CaLa2PbO6 (R-3, #148) / DD-r2SCANH / theoretical lowest direct band-gap energy E_dir: 5.382 eV
CaBeNH (P3m1, #156) / PBEsol / electron band mass: 0.59 mₑ
SrIrNi (Imma, #74) / PBEsol+SOC / mean density of states in a window of roughly ±0.2 eV centred on E_F: 0.757 states/eV per atom
Ni3Co2 (Cmmm, #65) / BEEF-vdW / mean atomic volume: 11.2 A^3/atom